Calculated properties

We ran DFT (r2SCAN) on β-Ga2O3 (C2/m) with Zr on 1.67% of the Ga sites (6.3×10²⁰ cm⁻³) (periodic array of neutral dopants, site beside 6 O, at the undoped r2SCAN lattice, site symmetry m) (remark: not checked against measurements) and found that its avg. NN bond length at the Zr atom is 2.094 angstrom, its minimum nearest-neighbour distance of Zr is 2.017 angstrom, its maximum Zr–ligand bond length is 2.184 angstrom, its displacement of the Zr atom from its ideal lattice site is 0.11 angstrom and its mean nearest-neighbour distance at the substitution site in the pristine host is 1.998 angstrom.